DFT results

Within r²SCAN, a pair made of a substitutional zirconium impurity at the silicon site and hydrogen in an interstitial position in alpha-quartz silica (net spin 0 μB at charge +1 and 1 μB at charge 0) (remark: one charge is never the lowest (negative U); such values missed their lab check) is found to have a reorganization energy in charge state +1, from the optimized geometry of charge state 0 of 1.53 eV, a mean number of phonons emitted (Huang–Rhys factor) on relaxing in charge state +1 from the charge 0 geometry of 50, a 1D effective phonon energy ħΩ, charge +1, +1/0 CCD of 25 meV, a reorganization energy in charge state 0, from the optimized geometry of charge state +1 of 1.34 eV, a mean number of phonons emitted (Huang–Rhys factor) on relaxing in charge state 0 from the charge +1 geometry of 41 and a 1D effective phonon energy ħΩ, charge 0, +1/0 CCD of 26 meV.

Lu on Hf's site next to Zr on Hf's site in monoclinic HfO2 in P21/c (charge 0, spin 1/2, about C1 symmetry, nucleus: Lu with 7 O at 2.14 to 2.33 Å, part of the defect, 2.25 Å from the atom with the most spin) was studied in HSE (remark: the isotropic part lacks core polarization), where its principal ¹⁷⁵Lu hyperfine coupling smallest in magnitude equals -30.7 MHz, its principal ¹⁷⁵Lu hyperfine value (middle in size) equals -32.1 MHz and its principal ¹⁷⁵Lu hyperfine value (largest in size) equals -34.6 MHz.